Computed values

Task: estimate the rev-vdW-DF2//r²SCAN+rVV10 result for the reaction H(surface) + 1/2 Cl2(g) → Cl(surface) + 1/2 H2(g) on partially Cl-substituted Si(110):H (one H per top Si atom, 7.2 H nm⁻² exchanged for Cl) (cell area 1.25 nm²) (remark: r2SCAN+rVV10 missed its lab check on metals).
Answer: mean ΔE_rxn from zero up to this coverage -1.57 eV

Task: estimate the HSE06 + one-dimensional multiphonon theory result for a Zn vacancy in B4 ZnO (net magnetization 1 μB (q = -1), 0 μB (q = -2)) (remark: the carrier changes its orbital on the way; from an extrapolated curve; near or past the s-wave limit, so it only shows fast capture; depends on where the coupling is taken; such values missed their lab check badly, and real capture can be far faster).
Answer: hole capture cross section by direct multiphonon emission at 300 K for the defect in charge state -2 6.1e-14 cm², hole capture cross section by direct multiphonon emission at 150 K for the defect in charge state -2 6.4e-14 cm², hole capture cross section by direct multiphonon emission at 450 K for the defect in charge state -2 7.4e-14 cm², direct multiphonon hole capture coefficient at 300 K for the defect in charge state -2 5.4e-07 cm³/s and apparent activation energy E_σ for hole capture at charge -2, from the cross-section near 300 K 0.01 eV